Formula, Space group, Method, Average volume per atom [Å³/atom]
GaSc3N3As, No. 156, LDA, 15